crystal & symmetry & case & method & result \\
\hline
AgGaMgTe$_3$ & C222$_1$ & - & DFT-HSE06 & cell volume per atom 31.8 Å³ per atom \\
ordered ZnSiSb$_{0.5}$P$_{1.5}$(10$\bar{1}$) slab & C2 & - & DFT-r2SCAN & surface energy σ 0.83 J m-2 \\
antiferroelectric lead zirconate & - & Pb-site Na & r²SCAN, against HSE06's band edges & E$_A$ − E$_V$ 0.34 eV; ionisation energy of the defect's deepest level with respect to the closer band edge 0.34 eV \\
Al$_{16}$Nb$_6$Pd$_7$ & Fm$\bar{3}$m & - & r²SCAN+rVV10 & magnetic moment 0.11 μB/atom \\